| crystal | system | theory | remark | defect charge q stable over the whole In0.5Ga0.5As bandgap [e] |
|---|---|---|---|---|
| near-interface V_O plus F for Al2O3 on As-terminated In0.5Ga0.5As(001) | a-Al2O3, 5.2 Å from interface 1 = upper As-terminated In0.5Ga0.5As(001) surface in contact with Al2O3 | HSE06 | one site in one model; shallow levels aren't counted | 1 |